Calculated properties

RuSi [Pm-3m], compressive loading in the [111] direction, uniaxial stress state by r²SCAN (remark: past the first instability in r2SCAN) -> compressive load per unit instantaneous area at 12% axial shortening 75.8 GPa, compressive load per unit instantaneous area at 14% axial shortening 102.1 GPa, compressive load per unit instantaneous area at 16% axial shortening 133.1 GPa, compressive load per unit instantaneous area at 18% axial shortening 169.1 GPa, compressive load per unit instantaneous area at 20% axial shortening 210.0 GPa, compressive load per unit instantaneous area at 22% axial shortening 254.2 GPa